Computed values

formula & space group & system & method & remark & theoretical band gap [eV] & observed \\
\hline
Fe₃Ta₂Zr & P4/mmm & NSP calculation & LDA (VWN) & - & 0.00 & - \\
Bi₄SiTe₇ & P-3m1 & P = 4 GPa & HSE & - & 0.60 & - \\
C₂H₅F₆N₂Sb & P2₁/c & - & HSE06+D3 & - & 6.96 & - \\
HfTaNb2S8 & C2/m & +2% biaxial strain in the (100) plane & vdW-DF-C09 & - & 0.00 & - \\
Ge₅Sn & Cm & P = 0.5 GPa & LDA & - & 0.00 & - \\
SiZr₂ & I4/mcm & uniaxial [001] strain of -0.75% & LDA & - & 0.00 & unstrained SiZr2 (tetragonal, I4/mcm): band gap = 0 eV (metallic, no gap) \\
Cu₂InSn & Pmmn & input structure: Pmmn, No. 59 & r2SCAN+SOC & - & 0.00 & - \\
LaN₄Rb₂Re & I-4 & P = 1 GPa & HSE12s & - & 2.90 & - \\
CdSe₂Sn₃Te₂ & R3m & - & HSE & - & 0.24 & - \\
C₈H₆N₂O₂S₄ & P-1 & P = 3 GPa & HSEsol & - & 1.50 & - \\
C4H12F4O2Se2Sn2 & P-1 & at 8 GPa & B1WC & - & 4.45 & - \\
KInCl3 & R3 & - & LDA & - & 1.70 & - \\
CsMg2Cd2As3 & Pmmm & - & HSE & - & 1.34 & - \\
As₂Ga₃N & Imm2 & - & r2SCAN+D4 & - & 0.00 & - \\
Hf₂NPd & Cmcm & - & BEEF-vdW & - & 0.00 & - \\
CBrAs & R3m & -1.5% biaxial strain in the (0001) plane, other dimensions held & r2SCANh & - & 3.85 & - \\
TlCuTiSe3 & P21/m & - & HSE & - & 0.93 & - \\
PtSe₈Sn₂Ti & Cm & - & r2SCAN+rVV10 & - & 0.00 & - \\
Cr₃Hf₂N₇Ti₂ & R3m & P = 6 GPa & r²SCAN & doubtful & 0.00 & - \\
Al₆AsN₃P₂ & Pmm2 & P = 4 GPa & GGA-PBEsol & - & 0.00 & - \\
MnFe2Sn & P4/mmm & - & optB86b-vdW & - & 0.00 & - \\
MoS₂Te₂Zr & P-6m2 & - & revTPSS & - & 0.00 & - \\
Ti2TaW5 & P42/mmc & - & N12 & - & 0.00 & - \\
Na₂S₄SiZn & Pc & in the Ag₂ZnSiS₄ lattice & r2SCANh & - & 4.83 & - \\